| Crystal | Space group | Theory | Result |
|---|---|---|---|
| Cu1 O4 Ra2 Sc1 | P4/mmm | r2SCAN | energy above hull 0.0 meV/atom; cohesive energy 5.48 eV/atom; density 7.36 g/cm³; formation energy with spin-orbit coupling -2.708 eV/atom |
| N6 Ti5 Zn1 | C2/m | r2SCAN | interband ε2 (0.5 eV) 25; interband ε2 (0.75 eV) 38; interband ε2 (1 eV) 36; interband ε2 (1.25 eV) 13; interband ε2 (1.5 eV) 6.4; interband ε2 (2 eV) 2.9 |
| CaMn2P2 | P-3m1 | r2SCAN shifted to the HSE06 gap | refractive index at 589 nm (across c) 3.99; refractive index at 589 nm (along c) 4.34 |
| Ca(BF4)2 | C2/m | r2SCAN+rVV10 | distance to the next valence band 0.00 eV |
| MgAg3Al2 | P63/mmc | r2SCAN | states at the Fermi level per eV per atom of its element (Ag 4d) 0.052; states at the Fermi level per eV per atom of its element (Al 3p) 0.39 |
| Br6 Ti1 Zr1 | P-1 | HSE06 | sizes of the largest moments within atomic spheres (Ti) 1.38 μB |
| PbBrCl (lead chlorobromide) | Pnma | r2SCAN+rVV10 | electron mass (along a) 0.49 m_e; electron mass (along b) 0.52 m_e; electron mass (along c) 0.86 m_e |
| Ba4FeTa10O30 | Imm2 | r2SCAN+U | distance to the next valence band of its spin 0.99 eV; distance to the valence top of the other spin 0.78 eV |
| Ca3Ag2Au4 | C2/m | r2SCAN | permittivity at 633 nm (ε1) -6.0; permittivity at 633 nm (ε2) 12 |
| C1 Cu1 Na3 O7 P1 | P2<sub>1</sub>/m | r2SCAN+U | electrons per atom (filled shells, O 2p) 5.0; band centre from the valence band top (filled shells, O 2p) -2.94 eV |
| Cu2 Pd3 Ti2 | C2/m | r2SCAN | shear modulus 63.5 GPa; Young's modulus 170 GPa; Poisson ratio 0.34; density 9.11 g/cm³; hydrostatic bulk modulus 175 GPa; universal anisotropy index 1.6 |
| Bi1 In1 Zr1 | P4/nmm | r2SCAN+rVV10 | shear modulus 37.0 GPa; Young's modulus 92.3 GPa; Poisson ratio 0.25; density 8.97 g/cm³; hydrostatic bulk modulus 60.5 GPa; universal anisotropy index 0.97 |
| C3 Ca2 Na2 O9 | Amm2 | r2SCAN with spin–orbit coupling | valence spin splitting 0.00 meV; conduction spin splitting 0.00 meV |
| Mg6Cu16Si7-type Nb<sub>6</sub>Ni<sub>16</sub>Ge<sub>7</sub> | - | r2SCAN | permittivity at 633 nm (ε1) -0.80; permittivity at 633 nm (ε2) 25 |
| As4 Au1 Cu3 La2 | P-4m2 | r2SCAN | states at Fermi level with spin-orbit coupling 0.15 per eV per atom |
| La11 Ni4 Sn6 | C2/m | r2SCAN | states at the Fermi level per eV per atom of its element (La 5d) 0.57; states at the Fermi level per eV per atom of its element (La 4f) 0.047; states at the Fermi level per eV per atom of its element (Ni 3d) 0.24; states at the Fermi level per eV per atom of its element (Sn 5s) 0.007; states at the Fermi level per eV per atom of its element (Sn 5p) 0.17 |
| Ga1 In1 Pd6 | P4/mmm | r2SCAN | absorption of a small sphere in water (400 to 700 nm) 15 μm²/μm³; absorption of a small sphere in water (700 to 1350 nm) 4.5 μm²/μm³ |
| GdErO2Br2 | P4mm | r2SCAN+rVV10 shifted to the HSE06 gap | refractive index at 589 nm (across c) 2.06; refractive index at 589 nm (along c) 1.97 |
| Ni1 O7 P2 Sr1 | P2<sub>1</sub>/c | r2SCAN+U | electron density of states mass 14 m_e; effective density of conduction states at 300 K 1.3e+21 per cm³; distance to the next conduction band of its spin 0.00 eV; hole density of states mass 19 m_e; effective density of valence states at 300 K 2.1e+21 per cm³; distance to the next valence band of its spin 0.00 eV |
| C<sub>24</sub>H<sub>20</sub>O<sub>10</sub>S<sub>2</sub> | P-1 | r2SCAN+rVV10 | electron density of states mass 8.0 m_e; effective density of conduction states at 300 K 5.7e+20 per cm³; distance to the next conduction band 0.02 eV; hole mass 36 m_e; hole density of states mass 15 m_e; effective density of valence states at 300 K 1.4e+21 per cm³ |
| C1 Ca2 Ru2 Si2 | C2/m | r2SCAN | permittivity at 633 nm (ε1) 5.5; permittivity at 633 nm (ε2) 13 |
| Ge1 Pd6 Sr2 | Fm-3m | r2SCAN | colour CIELAB (L*) 76; colour CIELAB (a*) 0.00; colour CIELAB (b*) 9; colour CIELAB (C*) 9 |
| Am1 O6 Pd1 Sr2 | P2<sub>1</sub>/c | r2SCAN | mean Bader charge (Sr) 1.62 e; mean Bader charge (Pd) 1.47 e; mean Bader charge (Am) 2.27 e; mean Bader charge (O) -1.17 e |
| Co2AuSi4 | R-3m | r2SCAN | electrons per atom (filled shells, Co 3d) 8.1; band centre from the Fermi level (filled shells, Co 3d) -2.21 eV; electrons per atom (filled shells, Au 5d) 9.5; band centre from the Fermi level (filled shells, Au 5d) -4.99 eV; electrons per atom (filled shells, Si 3p) 2.8; band centre from the Fermi level (filled shells, Si 3p) -4.39 eV |
| Sr2CuNSe | P4/mmm | r2SCAN with spin–orbit coupling | valence spin splitting 0.00 meV; valence spin splitting coefficient α 0.00 eV Å; conduction spin splitting 0.00 meV; conduction spin splitting coefficient α 0.00 eV Å |
| C28H26N4NiS4 | P-1 | r2SCAN+rVV10 | electron density of states mass 10 m_e; effective density of conduction states at 300 K 8e+20 per cm³; distance to the next conduction band 0.13 eV; hole mass 13 m_e; hole density of states mass 9.2 m_e; effective density of valence states at 300 K 7e+20 per cm³ |
| Ga2 S2 Se2 Zn1 | C2 | r2SCAN | band centre from the valence band top (filled shells, Se 4p) -2.22 eV; electrons per atom (filled shells, S 3p) 4.7; band centre from the valence band top (filled shells, S 3p) -2.63 eV |
| Pt8InAl2 | C2/m | r2SCAN | absorption of a small sphere in water (400 to 700 nm) 17 μm²/μm³; absorption of a small sphere in water (700 to 1350 nm) 4.1 μm²/μm³ |
| K<sub>2</sub>PbO<sub>2</sub> (potassium plumbite) | P-1 | r2SCAN | nearest neighbours (Pb–O) 2.11 Å; nearest neighbours (K–O) 2.65 Å |
| Ba3 Fe2 O9 W1 | P-3m1 | r2SCAN+U | volume 13.2 Å³/atom |
| Fr4CoO4 | C2/m | r2SCAN+U+rVV10 shifted to the HSE06 gap | refractive index at long wavelengths 2.05; electronic permittivity 4.20; refractive index at 589 nm 2.17; birefringence at long wavelengths 0.289; birefringence at 589 nm 0.407; onset of direct absorption at 1 per μm 2.89 eV |
| F5 Li1 Tl4 | I4/m | r2SCAN | volume 18.2 Å³/atom |